DFT results

When tetragonal MgCdGe₂As₄ (I-4, tetragonal) is calculated with r2SCAN meta-GGA, the NLO coefficient d_powder is 153 pm/V, the max. d_SHG (all polarizations parallel) is 210 pm/V and the Miller coefficient is 0.126 pm/V. When Sr10O(PO4)6 (P3) is calculated with r2SCAN meta-GGA, the NLO coefficient d_powder is 0.84 pm/V, the max. d_SHG (all polarizations parallel) is 1.36 pm/V and the Miller coefficient is 0.150 pm/V. When rhombohedral Li₂TaNbO₆ (R3, rhombohedral) is calculated with r2SCAN meta-GGA, the NLO coefficient d_powder is 10.2 pm/V, the max. d_SHG (all polarizations parallel) is 18.9 pm/V and the Miller coefficient is 0.187 pm/V. When monoclinic indium metaphosphate (Cc, monoclinic) is calculated with r2SCAN meta-GGA, the NLO coefficient d_powder is 0.56 pm/V, the max. d_SHG (all polarizations parallel) is 0.81 pm/V and the Miller coefficient is 0.149 pm/V.